* GeO2 on Ge(001), Ge atom (bonded to 4 O at 1.72 to 1.74 Å; 3.7 Å from the defect's centre; 3.1 Å into the amorphous GeO2 from the interface) at interstitial H (charge -1; 3.9 Å into the amorphous GeO2 from the interface) in a stack: hybrid DFT (HSE06) (remark: one small model of the interface; a bond of the stack has broken) IAO partial charge on Ge in the ground state 1.66 e